Calculated properties

Crystal, Symmetry, Method, Width of the photon-energy range with hyperbolic dispersion [eV], Interband ε_2 averaged over 800–2500 nm
BaCu2Zn, Pmmn, DFT-r2SCAN, 0.00, 30